| compound | symmetry | system | method | remark | result |
|---|---|---|---|---|---|
| HfSnSe2Te2 | No. 12 | +2% isotropic strain within the (100) plane | rev-vdW-DF2 | - | volume 30.1 Å³/atom |
| TiPdGe | P63/mmc | - | r²SCAN | doubtful | density of states within about 0.2 eV of the Fermi level 0.751 states/eV per atom |